Computed values

RbCsHOBr (Cm, no. 8) | DFT-PBEsol | mean first-shell distance ⟨R⟩ for the Br site: 2.861 Å